Q: What does r2SCAN ΔSCF on r2SCAN+rVV10 geometries give for an S atom (in O2S; bonded to 2 O, and to Si of the surface) of reacted SO2 (inserted into a surface Si-Si bond) on (2×1)-reconstructed Si(100) surface with each dimer atom capped by one H (coverage 0.85 per nm²) (remark: not checked against measurements; other products may be lower)?
A: The ΔBE_initial(S 2p3/2) vs. S bonded to 2 O in SO2(g) is -1.39 eV.